Simulation summary

At the r²SCAN level, an H atom (neighbours Zn at 1.65 Å (which has 3 O), Ga at 1.85 Å (3 O); nearest O at 2.74 and 2.75 Å) at an O vacancy holding two H (charge 0; as two H on metals; the missing O was bonded to 1 Ga and 2 Zn; nearest metals Ga at 1.8 Å, Zn at 2.0 Å, Zn at 2.8 Å, In at 2.9 Å and Ga at 3.7 Å) in InGaZnO<sub>4</sub> in a low-density amorphous state at 4.75 g/cm³ (remark: such values missed their lab check, which had only other elements; a learned potential made the glass) shows a nuclear quadrupole coupling constant C_Q of ²H of 0.064 MHz and an asymmetry parameter η of the electric field gradient tensor of 0.12.